{"formula": "Mo(CO)6(ads) on dehydrated amorphous SiO2, 1.4 free OH per 100 Å², strained Si exposed", "case": "coverage 0.69 per nm², intact", "xc": "CCSD(T)-corrected RPA+rSE//r²SCAN+rVV10", "remark": "not checked against measurements; the cluster correction is less sure than usual; one small patch, and a learned potential made the glass; the surface is metastable, as it has a lower form", "adsorption energy (negative if bound) [eV]": -0.58}